Calculated properties

Calculations on a (001)-oriented Ta4SiB surface (space group P4/mcc, no. 124) with r2SCAN meta-GGA yield an electron work function of 4.79 eV.